Simulation summary

- Pt3ZnO6 [Cmmm]: DFT (PBE) theoretical band-gap energy 0.3 eV
- YIn2Ga9N12 [No. 1]: r2SCAN meta-GGA theoretical band-gap energy 1.7 eV
- ordered Sc0.6Ga0.4N [No. 139]: vdW-DF-C09 theoretical band-gap energy 0.2 eV
- (0001)-oriented C40 CrSi2 surface [No. 180], 10.5 Å thick film: AM05 (remark: doubtful) theoretical band-gap energy 0.0 eV [experiment: bulk CrSi2 (P6222): band gap 0.3 eV (approximate value)]